Calculated properties

| compound | symmetry | system | functional | heat of solution of Se on N's site [eV] | heat of solution of Se on N's site at saturation [eV] | change of volume by one atom of Se on N's site [Å³] |
|---|---|---|---|---|---|---|
| hexagonal Ti2SiN | P63/mmc | dilute Se solute | PBEsol | 2.64 | 3.91 | 15.7 |